Calculated properties

B3 Be2 O24 P7 (C222)
functional: r2SCAN+rVV10
lowest optical phonon frequency ω$_{opt}$(Γ): 90 cm-1
highest phonon frequency at Γ with the non-analytical term correction: 1341 cm-1